Computed values

| crystal | space group | theory | result | experiment |
|---|---|---|---|---|
| orthorhombic As3La2PPd4 | Amm2 | r2SCAN | mass per unit volume 8.332 g/cm^3; ⟨dNN⟩ 2.604 Å; cell length a 6.109 Å; unit-cell parameter b 6.088 Å; lattice parameter c 10.28 Å; average distance from As to its 5 nearest neighbors 2.560 Å | - |
| Li5Zn | P-62m | PBE | mass per unit volume 1.593 g/cm^3; ⟨dNN⟩ 2.827 Å; cell length a 5.045 Å; lattice parameter c 4.732 Å; average distance from Li to its 12 nearest neighbors 2.914 Å; average distance from Zn to its 12 nearest neighbors 2.883 Å | - |
| monoclinic Mg3O8Sn2Zn | Pm | PBE | mass per unit volume 5.156 g/cm^3; ⟨dNN⟩ 2.037 Å; cell length a 5.206 Å; unit-cell parameter b 3.131 Å; lattice parameter c 9.952 Å; lattice angle β of the conventional cell 90.25 deg | - |
| monoclinic Ge6PbSi3Sn2 | Cm | PBEsol | mass per unit volume 5.316 g/cm^3; ⟨dNN⟩ 2.487 Å; cell length a 13.69 Å; unit-cell parameter b 4.130 Å; lattice parameter c 11.77 Å; lattice angle β of the conventional cell 115.2 deg | - |
| rhombohedral Al3As4GaIn4Sb4 | R3m | PBE | mass per unit volume 4.856 g/cm^3; ⟨dNN⟩ 2.585 Å; cell length a 8.784 Å; lattice parameter c 21.44 Å; average distance from Ga to its 4 nearest neighbors 2.640 Å; average distance from Al to its 4 nearest neighbors 2.639 Å | - |
| Ta5NbN6 | P-62m | PBEsol | mass per unit volume 13.33 g/cm^3; ⟨dNN⟩ 2.077 Å; cell length a 5.182 Å; lattice parameter c 5.792 Å; average distance from Ta to its 3 nearest neighbors 2.127 Å; average distance from Nb to its 3 nearest neighbors 2.044 Å | - |
| CdPb3Se4 | Pm-3m | PBE | mass per unit volume 7.626 g/cm^3; ⟨dNN⟩ 3.057 Å; cell length a 6.114 Å; average distance from Pb to its 6 nearest neighbors 3.057 Å; average distance from Cd to its 6 nearest neighbors 3.057 Å | - |
| orthorhombic Se8WZr3 | Pmm2 | rev-vdW-DF2 | mass per unit volume 6.333 g/cm^3; ⟨dNN⟩ 2.646 Å; cell length a 3.569 Å; unit-cell parameter b 12.83 Å; lattice parameter c 6.238 Å; average distance from Zr to its 6 nearest neighbors 2.697 Å | - |
| tetragonal YAs (yttrium arsenide) | I4/mmm | PBE | mass per unit volume 5.503 g/cm^3; ⟨dNN⟩ 2.913 Å; average distance from As to its 6 nearest neighbors 2.913 Å | YAs (Fm-3m): density = 5.59 g/cm³ (298 K) |
| rhombohedral AlGaO6Sc2 | R3 | PBE | mass per unit volume 4.446 g/cm^3; ⟨dNN⟩ 1.955 Å; cell length a 5.171 Å; lattice parameter c 13.68 Å; average distance from Al to its 6 nearest neighbors 1.953 Å; average distance from Sc to its 6 nearest neighbors 2.136 Å | - |
| monoclinic Al5As5InP | Pm | r2SCAN | mass per unit volume 3.894 g/cm^3; ⟨dNN⟩ 2.443 Å; cell length a 6.989 Å; unit-cell parameter b 4.036 Å; lattice parameter c 9.906 Å; lattice angle β of the conventional cell 90.03 deg | - |
| cubic Ca3Sr | Pm-3m | PBE | mass per unit volume 1.911 g/cm^3; ⟨dNN⟩ 3.997 Å; cell length a 5.653 Å; average distance from Ca to its 12 nearest neighbors 3.997 Å; average distance from Sr to its 12 nearest neighbors 3.997 Å | - |
| NbW3C4 | Pm-3m | PBEsol | mass per unit volume 13.79 g/cm^3; ⟨dNN⟩ 2.185 Å; cell length a 4.369 Å; average distance from Nb to its 6 nearest neighbors 2.185 Å; average distance from W to its 6 nearest neighbors 2.185 Å | - |
| orthorhombic Al2As3Ga2P | Fmm2 | PBE | mass per unit volume 4.075 g/cm^3; ⟨dNN⟩ 2.428 Å; cell length a 8.033 Å; unit-cell parameter b 8.034 Å; lattice parameter c 11.35 Å; average distance from As to its 4 nearest neighbors 2.478 Å | - |
| K2TaNbO6 | R3m | PBE | mass per unit volume 5.621 g/cm^3; ⟨dNN⟩ 2.099 Å; cell length a 5.715 Å; lattice parameter c 14.04 Å; average distance from Nb to its 3 nearest neighbors 1.923 Å; average distance from Ta to its 3 nearest neighbors 1.929 Å | - |
| monoclinic Mo3ReS5Se3 | Pm | PBE+D3(BJ) | mass per unit volume 6.668 g/cm^3; ⟨dNN⟩ 2.424 Å; cell length a 5.519 Å; unit-cell parameter b 3.188 Å; lattice parameter c 12.33 Å; lattice angle β of the conventional cell 90.14 deg | - |